Computed values

Compound; Case; Functional; Remark; Result
amorphous InGaZnO4 of low density (4.75 g/cm³); O atom (neighbours In at 2.06 Å (which has 5 O), In at 2.09 Å (5 O), In at 2.13 Å (6 O)), defect-free, quenched sample 3, rearranged to a lower form, 1 eV broadening, energy scale calibrated to ZnO's measured peak; r2SCAN with half a core hole; "not checked against measurements; a learned potential made the glass"; "oxygen K-edge photoabsorption cross section at peak 1 of 2 1.10 Mb; X-ray absorption cross-section σ at the 2nd of 2 O K-edge peaks 0.78 Mb"
amorphous InGaZnO_x (In/Ga/Zn molar ratio 2/3/1); "O atom (neighbours In at 2.08 Å (which has 5 O), Ga at 2.11 Å (5 O), In at 2.14 Å (5 O), Zn at 2.14 Å (4 O); 2.79 Å from the defect) at an O vacancy (charge +2; the missing O was bonded to 1 In, 1 Ga and 1 Zn; nearest metals Zn at 2.3 Å, In at 2.4 Å, Ga at 2.6 Å, In at 3.0 Å and In at 3.2 Å), convolved with a 1 eV broadening function, energies calibrated on the observed peak of ZnO"; r2SCAN with a full core hole; "not checked against measurements; a learned potential made the glass; includes a lasting rearrangement of the glass"; "oxygen K-edge photoabsorption cross section at peak 1 of 2 0.78 Mb; X-ray absorption cross-section σ at the 2nd of 2 O K-edge peaks 0.99 Mb"
non-crystalline In-Ga oxide of metal composition In:Ga = 2:1; O atom (neighbours Ga at 1.84 Å (which has 4 O), In at 2.14 Å (6 O), In at 2.15 Å (5 O)), non-defective cell, melt-quench realization 3, spectrum broadened by 1 eV, photon energies calibrated using the experimental ZnO peak; r2SCAN with half a core hole; "not checked against measurements; a learned potential made the glass"; "oxygen K-edge photoabsorption cross section at peak 1 of 3 1.21 Mb; X-ray absorption cross-section σ at the 2nd of 3 O K-edge peaks 1.20 Mb; σ_peak (O K-edge XAS, peak 3 of 3) 0.73 Mb"
amorphous Ga-Zn oxide (Ga:Zn = 5:1); "O atom (of a hydroxyl; neighbours Ga at 1.90 Å (which has 4 O), Zn at 1.97 Å (4 O); H at 1.032 Å; 1.03 Å from the defect) at interstitial H (charge +1; as a hydroxyl; nearest metals Ga at 2.3 Å, Zn at 2.3 Å, Ga at 2.7 Å, Ga at 3.0 Å and Ga at 3.6 Å), 1 eV broadening, energy scale calibrated to ZnO's measured peak"; r2SCAN with half a core hole; "not checked against measurements; a learned potential made the glass"; "oxygen K-edge photoabsorption cross section at peak 1 of 4 1.01 Mb; X-ray absorption cross-section σ at the 2nd of 4 O K-edge peaks 0.97 Mb; σ_peak (O K-edge XAS, peak 3 of 4) 1.31 Mb; O K-edge XAS peak cross-section (peak 4 of 4) 0.65 Mb"